formula	space group	system	theory	remark	result
O vacancy close to the interface of a HfO2/SiO2 gate stack on Si0.75Ge0.25(001) biaxially strained to match Si	-	1.2 Å into the amorphous SiO2 from interface 1, the upper (001) face of Si0.75Ge0.25 against SiO2, total charge 0, reaction: Si-Si + H2O → Si-OH + H-Si	RPBE	one path at one site in one model; may include a change elsewhere in the stack; not checked against measurements	EIS − E(site⁰) − E(H2O, gas) 0.26 eV; apparent reaction barrier measured from the isolated neutral site and gaseous H2O 1.30 eV; EFS relative to neutral site + H2O(g) -0.94 eV
pseudomorphic Al0.25Ga0.75As on GaAs(001)	-	Al atom (bonded to 1 Ga at 2.39 Å and 3 As at 2.46 to 2.47 Å; bonded to the added Ga; 3.5 Å into the Al0.25Ga0.75As from the interface) at Ga on As's site (charge -2; 5.0 Å into the Al0.25Ga0.75As from the interface) in a stack	HSE06 ΔSCF	atoms' shifts narrowly missed their lab check; one small model of the interface; the alloy is an ordered stand-in; the frozen core made Al's shifts 12% off in test molecules	change in the same atom's Al 2p binding energy on introducing the defect -1.37 eV
the reaction CH3CCHCCH2* → CH3CCHCCH* + H* on Sc/Si-terminated ScSi(010) (axes c < a < b)	-	-	r²SCAN+rVV10//rev-vdW-DF2	the same calculation in rev-vdW-DF2 missed its lab check	activation energy (Ea) relative to the adsorbed reactant state 1.02 eV
bare GaN(10-10)	-	C atom (bonded to 3 H and N; one of 8 alike) of intact adsorbed Ti(NMe2)4, coverage 1.01 per nm²	r²SCAN on r²SCAN+rVV10 geometries	partly dissociated, with a bond stretched by over 18%	ground-state q_Bader(C) 0.32 e; q_Bader(C) with the core hole (hole charge included) -0.79 e; adsorbate's uptake of Bader electrons in response to core ionisation (overstates the charge transfer) 0.18; range (max − min) of C 1s shifts over like atoms in the initial-state approximation 0.54 eV
α-cristobalite SiO2(101) with 4.9 single silanols per nm²	-	etch step (*NH)SiF3 + HF(g) → *NH2 + SiF4(g) (HF breaking the last Si-N back bond), 1.63 nm² cell	HSE06-D3(BJ)//r²SCAN+rVV10 with a CCSD(T) cluster correction	r2SCAN+rVV10 missed its lab check on barriers; the reference surface relaxed to a lower form; the saddle covers only part of the step	activation energy from the adsorbed state 1.07 eV; ΔE‡ measured from the separated reactants 0.52 eV; E(TS) − E(adsorbed products) 1.21 eV
a shorted capacitor of polar (Pca21) Hf0.5Zr0.5O2 (111) between Pt(111) electrodes	-	6 cation planes thick, ordered alloy, fcc Pt strained to fit the film, abrupt single-domain model, polarization counted from cubic fluorite, with Ta in place of all the outermost cations and 1/2 O added for each outermost cation at its top interface, polarized toward the top interface	PBEsol on r²SCAN+rVV10 geometries	not checked against measurements; an electrode reconstructed; an electrode reconstructed in the reference capacitor	ΔΦBn (top interface, vs. stoichiometric interface) -0.34 eV
a-In-Zn-O (cation ratio In:Zn = 1:3)	-	O atom (neighbours Zn at 1.94 Å (which has 4 O), Zn at 1.98 Å (4 O), In at 2.14 Å (5 O), In at 2.49 Å (6 O); 2.4 Å from the defect) at interstitial H (charge -1; as H on metal; nearest metals Zn at 1.7 Å, In at 1.9 Å, Zn at 2.2 Å, In at 2.5 Å and Zn at 2.9 Å)	LAK ΔSCF on r²SCAN geometries	not checked against measurements; a learned potential made the glass; usually not the lowest form at this charge; without the cell's charged background, about 0.2 eV higher per unit of positive charge	ΔEB(O 1s) with respect to the pristine-film O average -0.51 eV
(Zn, Ti)-codoped w-AlN with Zn on 16.7% and Ti on 16.7% of cation sites	-	(0001) film at +2% biaxial strain, one quasi-random Al32Zn8Ti8N48 cell, lowest unconstrained path found for polarization reversal in 48 formula units	DFT (PBEsol)	not checked against measurements	ferroelectric switching energy barrier 67.9 meV per formula unit
a-Ga-Zn-O (cation ratio Ga:Zn = 1:2)	-	O atom (bonded to 1 Ga and 2 Zn; 3.29 Å from the defect) at an O vacancy with one H 3.9 Å away (charge -1; as H on metal; the missing O was bonded to 4 Zn; the metals nearest to the vacant site are Zn at 1.6 Å, Zn at 1.8 Å, Zn at 1.9 Å, Zn at 2.1 Å and Zn at 2.9 Å)	LAK on r²SCAN geometries	such values missed their lab check; a learned potential made the glass; it may ionize in a larger cell; metals trap two of the electrons, and in HSE06 such forms are almost never as stable as charge +1	¹⁷O quadrupolar coupling constant C_Q -5.48 MHz
3C-SiC	F-43m	N_i, 3C polytype, charge 0, C2v symmetry, local vibrational mode: the 3rd highest of 4	RPBE at r²SCAN's lattice	-	vibrational frequency in the harmonic approximation 1016 cm⁻¹
non-crystalline In–Ga–Zn oxide with [In]:[Ga]:[Zn] = 5:1:6	-	O atom (bonded to 1 In and 3 Zn; 3.04 Å from the defect) at an O vacancy (charge +2; the missing O was bonded to 4 Zn; nearest metals Zn at 2.5 Å, Zn at 2.6 Å, Zn at 2.6 Å, Zn at 2.9 Å and Zn at 3.0 Å)	HSE06 on r²SCAN geometries	such values missed their lab check; a learned potential made the glass	¹⁷O quadrupolar coupling constant C_Q -2.21 MHz
the aqueous reaction H2O + AlCl2(PH2)(H2O) → PH3 + AlCl2(OH)(H2O)	-	undissociated molecules at 1 mol/L in pure water, no explicit solvent	ωB97M-V/C-PCM//B3LYP-D4	checked against only a few measurements	ΔrG(25 °C) -94.2 kJ mol⁻¹
adsorbed WOCl4 on a bare monoclinic ZrO2 (-111) surface	-	coverage 0.75 per nm², intact	RPBE-D3//r²SCAN+rVV10	not checked against measurements; partly dissociated, with a bond stretched by over 18%	adsorption energy (negative if bound) -2.49 eV
amorphous In-Ga-Zn oxide (In:Ga:Zn = 1:2:1)	-	In atom (neighbours O at 2.05, 2.18, 2.20, 2.21, 2.21 and 2.49 Å; nearest metal Ga at 3.11 Å; 4.61 Å from the defect) at an O vacancy (charge +1; the missing O was bonded to 3 Ga; nearest metals Ga at 1.8 Å, Ga at 1.9 Å, Ga at 2.2 Å, Zn at 2.8 Å and Ga at 3.5 Å)	HSE06 on r²SCAN geometries	not checked against measurements; a learned potential made the glass; this method's Ga and In couplings were 30 to 70% too small in two measured radicals; the isotropic part lacks core polarization; this form is never the stable one in HSE06	¹¹⁵In hyperfine tensor average (Axx + Ayy + Azz)/3 45.7 MHz; smallest-magnitude principal value of the ¹¹⁵In hyperfine tensor 44.8 MHz; principal hyperfine parameter Aii of ¹¹⁵In (second largest in magnitude) 45.2 MHz; largest-magnitude eigenvalue of the In-115 hyperfine matrix 47.3 MHz
Si(110) with a single hydrogen atom chemisorbed on each first-layer silicon atom	-	etch step (*Si)(*SiH)2SiH + H2O2(g) → (*Si)(*SiH)SiH(OH) + *SiH(OH) (H2O2 breaking the Si-Si chain bond), 1.25 nm² cell	r²SCAN+rVV10	-	change in outward dipole moment per cell after the reaction step and removal of any gaseous product, relative to the surface before the step 0.01 e Å
O2/Rh(100)	-	-	rev-vdW-DF2	-	shortest adsorbate-to-substrate O–Rh bond distance 1.94 Å; internal O-O bond length of the adsorbate 1.37 Å
O-site F in amorphous Ga-Zn mixed oxide ([Ga]:[Zn] = 1:5)	-	at an O site originally bonded to Ga at 1.80 Å, Ga at 1.82 Å, Zn at 1.96 Å, Fermi level at the conduction band minimum, against ½F2 and ½O2	HSE06 (relaxed in HSE06)	a learned potential made the glass; not checked against measurements; one site in one model; includes a lasting rearrangement of the glass	formation energy at charge +1 -0.82 eV
the reaction WCl5(g) + 5/6 (CH3)3CNH2(g) → W(s) + 5/6 CH3CCH(g) + 5/6 HCN(g) + 5 HCl(g)	-	-	optB88-vdW//rev-vdW-DF2	this method missed its lab check, putting depositions too far uphill	electronic energy change of the reaction, ΔE 5.46 eV; ΔG at 200 °C with each gas at 1 bar 1.55 eV; ΔG at 300 °C with each gas at 1 bar 0.87 eV; ΔG at 400 °C with each gas at 1 bar 0.19 eV
amorphous InGaZnO4 with 6.9 OH per nm²	-	surface O atom (bonded to Ga, and to Mo of the adsorbate; 1.3 Å below the adsorbate-free surface's top heavy atom; one of 2 alike) beside the adsorbed product of the step O-H* + O-MoF5* → (O)2MoF4* + HF (earlier: MoF6 binds at O-H and loses F as HF), coverage 0.86 per nm²	r²SCAN ΔSCF on r²SCAN+rVV10 geometries	its lab check passed, but had no case like this; one small patch, and a learned potential made the glass; the surface is metastable, as it has a lower form; the product may have lower forms	initial-state contribution to the O 1s core-level shift relative to the substrate peak 1.67 eV
the gas-phase dissociative electron attachment e⁻ + Hf(OMe)4(py) → Hf(OMe)3(py) + OCH3⁻	-	py: pyridine	PBE0-D3(BJ)//ωB97X-D3(BJ)	not checked against measurements	thermochemical threshold at 0 K 2.66 eV
O interstitial near the amorphous HfO2/amorphous Al2O3 interface	-	0.9 Å into the amorphous Al2O3 from interface 2, bonded to 2 O at charge +2, bonded to 2 Al + 2 Hf at charge -2	TASK	one site in one model; the defect moves or rebonds away from this site; not converged with the cell's size; its depth differs with its charge; the same calculation in HSE06 missed its lab check	defect effective U parameter centered on charge state +1 -0.22 eV
non-crystalline In–Ga–Zn oxide with [In]:[Ga]:[Zn] = 3:1:1	-	Ga atom (bonded to 5 O; 3.46 Å from the defect) at interstitial H (charge -1; as H on metal; nearest metals Zn at 1.6 Å, In at 2.0 Å, In at 2.7 Å, Ga at 3.1 Å and In at 3.4 Å)	HSE06 on r²SCAN geometries	such values missed their lab check; a learned potential made the glass; usually not the lowest form at this charge	⁷¹Ga quadrupole coupling constant (C_Q) -11.1 MHz
amorphous-Al2O3/β-Ga2O3(-201) stack	-	Ga atom (bonded to 5 O at 1.90 to 2.08 Å; 2.1 Å from the defect's centre; 7.0 Å into the β-Ga2O3 from the other interface) at an O vacancy (charge 0; 6.0 Å into the β-Ga2O3 from the interface) in a stack	PBEsol ΔSCF on HSE06 geometries	atoms' shifts narrowly missed their lab check; one small model of the interface; the glass has partly ordered	change in the same atom's Ga 2p binding energy on introducing the defect 0.05 eV; initial-state contribution to the Ga 2p core-level shift relative to the same atom without the defect 0.38 eV; screening part of the defect-induced Ga 2p core-level shift (same atom, with vs. without the defect) -0.33 eV
the aqueous reaction HF + GeF2(OH)(GeH3) → GeH4 + GeF3(OH)	-	undissociated molecules at 1 mol/L in pure water, no explicit solvent	ωB97M-V/C-PCM//B3LYP-D4	checked against only a few measurements	ΔrG(25 °C) 2.4 kJ mol⁻¹